Simulation summary

Compound & Case & Theory & Remark & Result \\
\hline
the gas-phase reaction GeMe3F → GeMe3 + F & - & a collision-limit estimate on CCSD(T)//PBE0-D3(BJ) & not checked against measurements & log10 of an upper bound on the high-pressure rate constant in s⁻¹ (200 °C) -44.5; log10 of an upper bound on the high-pressure rate constant in s⁻¹ (300 °C) -33.7; log10 of an upper bound on the high-pressure rate constant in s⁻¹ (400 °C) -26.2 \\
gaseous IrI3 & name: iridium triiodide & ωB97X-D3(BJ) & a ground state's spin is unsure & Ir-I distance (center to ligand) 2.462 Å; I-Ir-I angle 103 degrees \\
2×1-reconstructed clean Si(001) & reaction C2H2(g) → C2H2* (addition to dangling bonds; one C atom bonds to each site) at the two atoms of one dimer (bare Ge and bare Ge), 2.36 nm² surface cell & transition-state theory on HSE06-D3(BJ)//r2SCAN+rVV10 & r2SCAN+rVV10 missed its lab check on barriers & log10 of the rate of crossing the barrier in s⁻¹ (from the gas at 1 Torr, per free site, 400 °C) 4.9; log10 of the rate of crossing the barrier in s⁻¹ (from the gas at 1 Torr, per free site, 600 °C) 4.4; log10 of the rate of crossing the barrier in s⁻¹ (from the gas at 1 Torr, per free site, 800 °C) 4.2; log10 of the rate of crossing the barrier in s⁻¹ (from the gas at 1 Torr, per free site, 1000 °C) 4.0; log10 of the rate constant of crossing the barrier in s⁻¹ (from the adsorbed state, 400 °C) 9.7; log10 of the rate constant of crossing the barrier in s⁻¹ (from the adsorbed state, 600 °C) 10.2 \\
amorphous InGaZnO4 (cooled at 3 K/ps) & O atom (bonded to 2 In, 1 Ga and 1 Zn; 3.91 Å from the defect) at interstitial H (charge -1; as H on metal; nearest metals Zn at 1.6 Å, Ga at 2.0 Å, Zn at 2.2 Å, Zn at 2.8 Å and Ga at 2.9 Å) & HSE06 on r2SCAN geometries & such values missed their lab check; a learned potential made the glass; usually not the lowest form at this charge & quadrupole coupling C_Q of ¹⁷O 2.99 MHz \\